Calculated properties

PBEsol ΔSCF on r2SCAN geometries gives a V<sub>Zn</sub> center in monoclinic IGZO (#10) (Ga and Zn ordered in rows, charge -2, atom: Ga with 5 O at 1.87 to 2.02 Å, 3.1 Å from the defect) (remark: such values missed their lab check, which had only other elements) a core-level Ga 2p binding-energy shift (relative to the perfect crystal) of -0.89 eV.